Simulation summary

Calculations on the gas-phase dissociation MoCl(CO)2⁺ → MoCl(CO)⁺ + CO with ωB97M-V//ωB97X-D3(BJ) (remark: not checked against measurements; a ground state's spin is unsure) yield a 0 K dissociation energy of 1.29 eV. With ωB97M-V//ωB97X-D3(BJ), we obtain for the NbF2 + Cl⁺ dissociation channel of isolated NbF2Cl⁺ (remark: not checked against measurements) a 0 K dissociation energy of 9.03 eV. With ωB97M-V//ωB97X-D3(BJ), we obtain for GaCl2(OSiH3)⁺ → GaCl(OSiH3)⁺ + Cl (gas phase) (remark: not checked against measurements) a 0 K dissociation energy of 1.66 eV. Calculations on the gas-phase dissociation SnMe3(NMe2)⁺ → SnMe2(NMe2)⁺ + CH3 with ωB97M-V//ωB97X-D3(BJ) (remark: not checked against measurements) yield a 0 K dissociation energy of 1.85 eV.